First-principles data

r2SCAN gives Ba2Ti6O11N2 [Cm, No. 8] an electron effective mass along the b axis of 1.9 m0 and an electron effective mass along a direction 3° from [001] of 30 m0.
r²SCAN+rVV10 gives C12H12AlCl2N [P2_1, No. 4] an electron effective mass along the b axis of 2.1 m0, an electron effective mass at 7° from the normal to the bc plane of 11 m0 and an electron effective mass along a direction 7° from [001] of 36 m0.
r2SCAN predicts that Li4GaTaO6 (lithium gallium tantalum oxide) [C2, No. 5] has an electron effective mass along a direction 11° from [100] of 0.88 m0, an electron effective mass along the b axis of 1.0 m0 and an electron mass 11° off the ab-plane normal of 7.8 m0.
r²SCAN+rVV10 gives HgInSCl [R3m, No. 160] an electron eff. mass (ab plane) of 0.55 m0 and an effective electron mass in the c direction of 0.35 m0.